Task: estimate the optB88-vdW result for HgZn4S5 [I-4].
Answer: volume 20.9 Å³ per atom